According to HSE06, a vacancy of Hf in monoclinic HfO2 in P21/c (charge -1, spin 1/2, about C1 symmetry, nucleus: Hf with 7 O at 1.91 to 2.73 Å, 2.73 Å from the atom with the most spin) (remark: the state is in doubt) has a Voronoi atomic spin population ρ of -0.004 electrons and a d-orbital spin population in the atom's PAW sphere of -0.003 electrons.
At the r2SCAN on HSE06 geometries level, the vacancy–Al complex (Vac$_{O}$–Al$_{Sn}$) in rutile tin dioxide in P4$_2$/mnm (charge +2, spin 1/2, about Cs symmetry, nucleus: Sn with 6 O at 2.04 to 2.13 Å, 4.61 Å from the atom with the most spin, mean of 2 alike) shows a Voronoi atomic spin population ρ of 0.000 electrons.
According to HSE06, vanadium on a lattice site in diamond cubic silicon (charge -1, spin 1, about Td symmetry, nucleus: Si with 4 Si at 2.35 to 2.36 Å, 5.95 Å from the atom with the most spin, mean of 12 alike) has a Voronoi atomic spin population ρ of -0.004 electrons, a s-orbital spin population in the atom's PAW sphere of -0.001 electrons and a p-orbital spin population in the atom's PAW sphere of -0.001 electrons.
At the PBEsol on HSE06 geometries level, the H–B complex (H$_{i}$–B$_{Si}$) in beta-silicon nitride (charge -1, spin 1/2, about C1 symmetry, nucleus: Si with 4 N at 1.73 to 1.74 Å, 2.79 Å from the atom with the most spin) (remark: this charge is never the stable one) shows a Voronoi atomic spin population ρ of 0.000 electrons.